Calculated properties

Crystal  Symmetry  Case  Method  Energy of substitution [eV]
B1 Ni1 Rh2 Y1  #10  C_{B}, 1 in every 6 substituted  DFT (PBEsol)  1.52